First-principles data

Task: estimate the PBEsol result for FeAuF6 (R-3) (ε_biax = -1.6% in the (10-10) plane).
Answer: volume per atom 14.4 A^3/atom